First-principles data

a-SiO2 (1 OH per 6 Si, Si36O75H6 supercell), reaction Si-OH + H2S → Si-SH + H2O of one molecule with one Si-OH bond, single site chosen for low TS energy, bond length: 1.61 Å, attacked Si coordination: 4 O, leaving O coordination: 1 H + 1 Si, bond angle at that O: 125° by r²SCAN+rVV10 (remark: the glass is a bond-switching model) => zero-point correction to the energy of the molecule beside the bond before it reacts (relative to the free gas and the empty glass) 0.08 eV, zero-point correction to the reaction energy (from the free gas and the empty glass, with the by-product removed to the gas) 0.05 eV
Hf2Si2O5N2 with an amorphous structure, reaction Hf-O + H2 → Hf-H + H-O of one molecule with one Hf-O bond, one bond chosen for a low-lying TS, d(Hf–O) = 2.21 Å, ∠Hf–O–Hf = 99° and 137° from this bond, 6 O on the attacked Hf, 3 Hf on the leaving O by r²SCAN+rVV10 (remark: a learned potential made the glass) => zero-point correction to the energy of the molecule beside the bond before it reacts (relative to the free gas and the empty glass) 0.11 eV
porous organosilicate glass (SiCOH) with two methyl groups to three Si (modelled as Si27C18O45H54), reaction Si-CH3 + H2S → Si-SH + CH4 of one molecule with one Si-CH3 bond, at one 1.84 Å bond picked as typical, with the attacked Si bonded to O at 1.62, O at 1.62, O at 1.64 and C at 1.84 Å, and the leaving C to H at 1.09, H at 1.09, H at 1.10 and Si at 1.84 Å at angles of 111°, 111° and 111° to the bond by r²SCAN+rVV10 (remark: the glass is a bond-switching model) => zero-point correction to the energy of the molecule beside the bond before it reacts (relative to the free gas and the empty glass) 0.04 eV, zero-point correction to the transition-state energy (relative to the free gas and the empty glass) 0.01 eV, zero-point correction to the reaction energy (from the free gas and the empty glass, with the by-product removed to the gas) 0.07 eV
CaMgSi2O6 with an amorphous structure, reaction Ca-O + H2 → Ca-H + H-O of one molecule with one Ca-O bond, representative site with a 2.47 Å Ca–O bond, target Ca bound to 5 O, leaving O bound to 1 Si, 2 Mg and 1 Ca inclined at 92°, 97° and 117° to the bond by r²SCAN+rVV10 (remark: a learned potential made the glass; includes a lasting rearrangement of the glass) => zero-point correction to the energy of the molecule beside the bond before it reacts (relative to the free gas and the empty glass) 0.13 eV